DFT results

With r2SCAN+rVV10, we obtain for a top Ni atom (originally bonded to 5 O) carrying 1 hfac (the surface has 1 H on its O atoms) on bare NiO(100) surface (1.38 nm² slab cell) a Bader charge q of the nickel atom of 1.29 e, a total Bader charge of the ligands of -0.86 e, an outward shift of the Ni atom of 0.08 Å, a shortest bond distance from the Ni atom to the surface of 2.03 Å and a Nb(Ni–surface), remaining of 5.
Calculations on a top Ni atom (originally bonded to 5 Cl) carrying 1 CH3CN on NiCl2(10-14) (1.44 nm² cell) with r2SCAN+rVV10 yield a Bader charge q of the nickel atom of 1.18 e, a total Bader charge of the ligands of 0.06 e, an outward shift of the Ni atom of 0.24 Å, a shortest bond distance from the Ni atom to the surface of 2.36 Å and a Nb(Ni–surface), remaining of 5.